At the HSE06 hybrid DFT level, AlTa4C3 MAX phase shows a N(E) within ~0.4 eV of EF of 0.261 states/eV per atom.